Calculated properties

Crystal, Symmetry, Theory, Field gradient Vzz (Rh) [×10²¹ V/m²], Field gradient's asymmetry (Rh)
RhCmO3, "Pnma, no. 62", r2SCAN, -3.06, 0.60